RPBE//rev-vdW-DF2 predicts that CO₂* → CO* + O* on Ru(0001) precovered with 11.8 O/nm² (cell cross-section 1.02 nm^2) (remark: it binds differently on the clean surface) has a ΔΔE_TS (covered − clean, each vs. gas phase) of 1.51 eV.
optB88-vdW//rev-vdW-DF2 gives HCOOH* → COOH* + H* on Mo(110) precovered with 10.7 F/nm² (cell cross-section 1.12 nm^2) (remark: the same calculation in rev-vdW-DF2 missed its lab check on clean surfaces' barriers; the layer has a lower arrangement that the search missed; the barrier may be too high, as the path starts above the reactants' lowest state; the layer rearranges into a higher form than its reference, and a lower one may exist) a ΔΔE_TS (covered − clean, each vs. gas phase) of 0.34 eV.
RPBE//rev-vdW-DF2 predicts that the reaction Rh(C2H4)2(Cp)* → Rh(cyclo[CCHCHCHCH])(C2H4)2* + H* on Rh(111) precovered with 5.7 NH per nm² (cell cross-section 1.57 nm^2) (remark: it binds differently on the clean surface) has a ΔΔE_TS (covered − clean, each vs. gas phase) of 0.81 eV.
RPBE//rev-vdW-DF2 gives the reaction Ir(MeCp)(cod)* → Ir(cyclo[CCH2CH2CHCHCH2CH2CH])(MeCp)* + H* on Ir(111) precovered with 1.2 (MeCp) per nm² (1.61 nm² cell, cod: 1,5-cyclooctadiene) (remark: the barrier may be too high, as the path starts above the reactants' lowest state; it binds differently on the clean surface; the clean surface's value is doubtful) a ΔΔE_TS (covered − clean, each vs. gas phase) of 0.90 eV.